TiMo(010) slab [Cmmm, #65], d_slab = 9.2 Å by EAM (force field) => surface formation energy 1.76 J m⁻²
orthorhombic LaTaO4(010) slab, d_slab = 14.7 Å by DFT (PBEsol) => average nearest-neighbor distance ⟨dNN⟩ 2.020 Å, film thickness (nucleus to nucleus) 12.98 Å, separation of the closest pair of atoms 1.874 Å
TiSiC2 [R3m, #160], neutral Ti monovacancy, supercell of 28 atoms by DFT (PBEsol) => cell spin magnetic moment 2 μ_B, maximum local spin moment 0.223 μ_B
Ge15Si [Pm], neutral Ge vacancy (site 14 of 15), 32-atom cell, Ge-rich by PET-MAD-S 1.6 (machine-learned potential) => energy of formation 2.48 eV
ordered In0.2Al0.8P(11-20) slab [R3m, #160], d_slab = 7.8 Å by PBE+D3 (remark: doubtful: it includes the strain energy of another functional's geometry) => surface formation energy 0.96 J m⁻²
NaGeN [P6_3mc, #186] by PET-OMat-S (machine-learned potential) => E_form -0.18 eV atom⁻¹
ordered Sc0.75Al0.25N(11-20) slab [R-3m, #166], d_slab = 7.8 Å by DFT (PBE) => electron affinity (EA) 3.10 eV
K2PtH4(100) slab [I4/mmm, #139], d_slab = 14.2 Å by PBE0@PBE => electron affinity (EA) 1.90 eV
TiNbSiGe(010) slab [Cm, #8], d_slab = 3.6 Å by WC => electronic DOS in a window of about ±0.2 eV centered on the Fermi energy 0.902 states/eV per atom
BaBiO2Cl [Cmcm], (100) surface, 5.8 Å film by hybrid DFT (HSE06) => ionization potential 6.98 eV
Sn3SSe5, atomically thin sheet by DFT (r2SCAN) => directional harmonic mean hole mass ⟨1/mh*⟩⁻¹ 0.406 m_e
CoAu(110) slab [P4/mmm, #123], d_slab = 7.8 Å by DFT (PBE) => average nearest-neighbor distance ⟨dNN⟩ 2.575 Å, film thickness (nucleus to nucleus) 6.123 Å, separation of the closest pair of atoms 2.496 Å
ZrTiN2 [R-3m], (10-10) surface, 3.6 Å film by PET-OMAD-S (machine-learned potential) => surface formation energy 2.70 J m⁻²
GeSi3O8 [Cmmm], P substituting for O (site 1 of 3), 1 in 16 by DFT (PBEsol) (remark: doubtful) => b-axis lattice constant 6.393 Å
ordered Ba0.5Sr0.5Ga1.5Al0.5(11-20) slab [P3m1, #156], d_slab = 8.8 Å by DFT (LDA) => work function φ 2.92 eV
ordered Zr0.25Hf0.75N [C2/m, #12] by MACE-MPA-0 (machine-learned potential) => average volume per atom 11.8 Å3/atom